Simulation summary

formula  system  functional  remark  Sc magnetic moment (Hirshfeld) [μ_B]  total magnetic moment [μ_B]
one Sc atom on free-standing monolayer 1T-HfSe2 with one Se vacancy in the upper face  where it lands from below  r²SCAN+rVV10  the spin state depends on the k-mesh  0.26  3